{"formula": "GaBNAs", "sg": "P-6m2", "case": "at 1.5 GPa", "xc": "r2SCAN+rVV10", "calculated energy band gap [eV]": 0.0}
{"formula": "NbTiSi2", "sg": "Cmmm", "xc": "GGA-PBE", "calculated energy band gap [eV]": 0.0}